PBEsol gives Y2CN2O2 (P63/mmc) (+1.5% uniaxial strain along [0001]) (remark: without LO-TO splitting) a highest phonon wavenumber at q = 0 (without LO–TO splitting) of 2193 cm⁻¹.